First-principles data

crystal, functional, remark, energy relative to the face-centred cubic (fcc) structure [meV atom⁻¹]
bcc silver, r2SCAN, doubtful: it includes the strain energy of another functional's geometry, 25.26
hexagonal close-packed platinum, EAM (force field), doubtful: it relaxed to a cell whose proportions differ from the given one's by over 8%, 18.05